Calculated properties

InPbPSe (P3m1)
functional: rev-vdW-DF2
density: 6.35 g/cm³